Calculated properties

Task: estimate the the study of a defect in DD-RSH-CAM (on r²SCAN+rVV10's structures) result for a sulfur interstitial in ZnAl4S7 (space group Pmn21).
Answer: defect's donor level by DD-RSH-CAM, below the conduction-band bottom 3.95 eV, defect's acceptor level by DD-RSH-CAM, above the valence-band top 2.60 eV and defect's deepest level by DD-RSH-CAM, from the nearer band edge 2.60 eV

Task: estimate the the study of a defect in DD-RSH-CAM (with r²SCAN's lattice and size correction) result for interstitial Be in Be2Ge2AsP3 (space group C2).
Answer: defect's donor level by DD-RSH-CAM, below the conduction-band bottom 0.47 eV and defect's deepest level by DD-RSH-CAM, from the nearer band edge 0.71 eV

Task: estimate the the study of a defect in DD-RSH-CAM (with r²SCAN+rVV10's lattice and size correction) result for a nitrogen interstitial defect in thallium tellurite (Tl2TeO3) (space group P21/c).
Answer: defect's donor level by DD-RSH-CAM, below the conduction-band bottom 1.99 eV and defect's acceptor level by DD-RSH-CAM, above the valence-band top 2.27 eV

Q: What does the study of a defect in DD-RSH-CAM (with r²SCAN+rVV10's lattice and size correction) give for an oxygen interstitial in Cd4Te6O13Cl6 (space group P-1)?
A: The defect's donor level by DD-RSH-CAM, below the conduction-band bottom is 4.00 eV.

Task: estimate the the study of a defect in DD-RSH-CAM (with r²SCAN+rVV10's lattice and size correction) result for interstitial P in zinc-blende InP (space group F-43m).
Answer: defect's donor level by DD-RSH-CAM, below the conduction-band bottom 0.53 eV, defect's acceptor level by DD-RSH-CAM, above the valence-band top 1.45 eV and defect's deepest level by DD-RSH-CAM, from the nearer band edge 0.53 eV

Q: What does the study of a defect in DD-RSH-CAM (with r²SCAN+rVV10's lattice and size correction) give for interstitial C in Ag3InGa2Se6 (space group I-4)?
A: The defect's donor level by DD-RSH-CAM, below the conduction-band bottom is 1.19 eV and the defect's deepest level by DD-RSH-CAM, from the nearer band edge is 0.58 eV.

Q: What does the study of a defect in DD-RSH-CAM (with r²SCAN+rVV10's lattice and size correction) give for a silicon interstitial defect in PbGe2I6 (space group R-3m)?
A: The defect's donor level by DD-RSH-CAM, below the conduction-band bottom is 1.16 eV and the defect's deepest level by DD-RSH-CAM, from the nearer band edge is 1.16 eV.

Task: estimate the the study of a defect in DD-RSH-CAM (with r²SCAN's lattice and size correction) result for a tin dopant on a tantalum site in Li4TaNb3O12 (space group R3).
Answer: defect's donor level by DD-RSH-CAM, below the conduction-band bottom 4.40 eV, defect's acceptor level by DD-RSH-CAM, above the valence-band top 2.02 eV and defect's deepest level by DD-RSH-CAM, from the nearer band edge 2.02 eV

Task: estimate the a hydrogen-like model (on r²SCAN's band mass) result for an aluminum-on-magnesium antisite defect in normal spinel magnesium aluminate (remark: a hydrogen-like estimate).
Answer: defect's donor level by DD-RSH-CAM, below the conduction-band bottom 0.09 eV and defect's deepest level by DD-RSH-CAM, from the nearer band edge 0.09 eV

Task: estimate the a hydrogen-like model (on r²SCAN+rVV10's band mass) result for a zinc interstitial defect in HgCdTe2 (space group P-4m2) (remark: a hydrogen-like estimate).
Answer: defect's donor level by DD-RSH-CAM, below the conduction-band bottom 0.00 eV and defect's deepest level by DD-RSH-CAM, from the nearer band edge 0.01 eV

Task: estimate the the study of a defect in DD-RSH-CAM (with r²SCAN+rVV10's lattice and size correction) result for a carbon interstitial defect in HgZn2Te3 (space group Cc).
Answer: defect's donor level by DD-RSH-CAM, below the conduction-band bottom 1.33 eV, defect's acceptor level by DD-RSH-CAM, above the valence-band top 1.19 eV and defect's deepest level by DD-RSH-CAM, from the nearer band edge 0.62 eV

Task: estimate the the study of a defect in DD-RSH-CAM (with r²SCAN's lattice and size correction) result for a vanadium dopant on a hafnium site in monoclinic hafnium oxide (space group P21/c).
Answer: defect's donor level by DD-RSH-CAM, below the conduction-band bottom 5.42 eV, defect's acceptor level by DD-RSH-CAM, above the valence-band top 2.59 eV and defect's deepest level by DD-RSH-CAM, from the nearer band edge 2.59 eV